Simulation summary

4H-Ge / r2SCAN+rVV10 / shear modulus (VRH average) 54.41 GPa / isotropic Young's modulus in the Voigt–Reuss–Hill (VRH) scheme 129.9 GPa / total energy with respect to the P43212 structure -149.2 meV atom⁻¹ / ν (Hill average) 0.193 / Vickers hardness (empirical model) 8.215 GPa [observed: Ge (Fd-3m): shear modulus = 55.7 GPa (isotropic average), Young's modulus = 130 GPa, Poisson's ratio = 0.28; Ge (diamond, Fd-3m): Vickers hardness = 780 kgf/mm², or 7.65 GPa]